First-principles data

With DFT (r2SCAN), we obtain for ScTiNiIr (space group F-43m) a magnitude of the Ni spin magnetic moment with spin-orbit coupling of 0.57 μ_B.

Calculations on Sr8Bi4OF2 (space group I4/mmm, No. 139) with r2SCAN+rVV10 yield a V_zz at the O nucleus of 4.54 ×10²¹ V/m², an asymmetry parameter of the electric field gradient at O of 0.00, a magnitude of C_Q(O) of 2.81 MHz, a frequency of the uppermost O NQR line of 0.843 MHz, a V_zz at the F nucleus of -2.74 ×10²¹ V/m² and an asymmetry parameter of the electric field gradient at F of 0.00.

With r2SCAN+rVV10, we obtain for MnTe2 (space group R-3m) a volume-specific absorption cross-section σ_abs/V of a small sphere in H₂O (400–700 nm) of 21 μm²/μm³ and a volume-specific absorption cross-section σ_abs/V of a small sphere in H₂O (700–1350 nm) of 8.5 μm²/μm³.

With DFT (r2SCAN), we obtain for Sc2Pt3Zn2 (space group C2/m, No. 12) a bulk resistivity times mean free path along the axis where the product is largest of 20.5 ×10⁻¹⁶ Ω m².

With r2SCAN+rVV10, we obtain for Tl4La3CeS8 (space group R-3m) a minimum Ce–S interatomic distance of 2.87 Å, a minimum La–S interatomic distance of 2.89 Å and a minimum Tl–S interatomic distance of 3.25 Å.

With r2SCAN+U, we obtain for FeInIrO6 (space group P-31c, No. 163) a total magnetic moment per atom of 0.00 Bohr magnetons per atom.

Calculations on LaMgZn11 (space group C2/m, No. 12) with DFT (r2SCAN) yield a V_zz at the La nucleus of 4.28 ×10²¹ V/m², an asymmetry parameter of the electric field gradient at La of 0.04, a magnitude of C_Q(La) of 21.3 MHz, a frequency of the uppermost La NQR line of 4.57 MHz, a V_zz at the Mg nucleus of 0.65 ×10²¹ V/m² and an asymmetry parameter of the electric field gradient at Mg of 0.23.

With r2SCAN + SOC, we obtain for C2H6F3NOSi (space group P21/c, No. 14) a valence-band spin-splitting energy of 0.00 meV, a spin-splitting parameter α of the valence band of 0.00 eV Å, a conduction band spin-splitting energy of 0.00 meV and a conduction band spin splitting parameter α_c of 0.00 eV Å.

With DFT (r2SCAN), we obtain for Ba2AgZn4In3 (space group P-4m2, No. 115) an average Bader charge of Ba of 1.24 e, an average Bader charge of Ag of -0.44 e, an average Bader charge of Zn of -0.25 e and an average Bader charge of In of -0.35 e.

With DFT (r2SCAN), we obtain for Ca3Ni4Cu2 (space group C2/m, No. 12) a Ca 3d projected DOS at the Fermi level (states/eV per Ca atom) of 0.17, a Ni 3d projected DOS at the Fermi level (states/eV per Ni atom) of 0.61 and a Cu 3d projected DOS at the Fermi level (states/eV per Cu atom) of 0.13.

Calculations on BaThWN4 (space group P21/m) with DFT (r2SCAN) yield a b-axis electron effective mass of 0.91 m_0, an electron effective mass m_e* at 14° from c of 0.97 m_0 and a conduction-band effective mass 14° off the bc-plane normal of 3.6 m_0.

Calculations on PmScNpO6 (space group P-31c, No. 163) with DFT (r2SCAN) (remark: 4f levels left out) yield an energy above the convex hull of 10 meV atom⁻¹, a calculated density of 6.70 g/cc and a M_tot (excl. 4f) of 1 μB per formula unit.